- OH-terminated α-cristobalite SiO2(101) with 4.9 single Si-OH groups per nm², band of the free O-H stretch of hydrogen-bonded OH2 bonded to Mg (one mode per cell) at the reacting site before the step Mg-O-H* + Hf(NMe2)4 → Mg-O-Hf(NMe2)3* + HNMe2 (earlier: MgCp2 binds at O-H and loses Cp as CpH, then H2O replaces the grafted group's Cp with OH, releasing CpH), computational cell 1.6 nm² in area: r2SCAN+rVV10 (remark: such values missed their lab check in r2SCAN+rVV10; other bonds also changed, which the equation doesn't show; rough for a hydrogen-bonded group) anharmonic wavenumber ν̃_anh (Morse approximation) 3648 cm⁻¹